Computed values

the pre-reactive complex for gas-phase ligand exchange between Ti(CH3)Cl3 and AlH(CH3)2 to form TiH(CH3)Cl2 and Al(CH3)2Cl (singlet) was studied in ωB97X-D3(BJ), where its Ti-Cl distance (bond that the reaction breaks) equals 2.17 Å, its Ti-Cl Mayer bond order (bond that the reaction breaks) equals 1.22, its Al-H distance (bond that the reaction breaks) equals 1.66 Å, its Al-H Mayer bond order (bond that the reaction breaks) equals 0.43, its Ti-H distance (bond that the reaction forms) equals 1.81 Å and its Ti-H Mayer bond order (bond that the reaction forms) equals 0.51.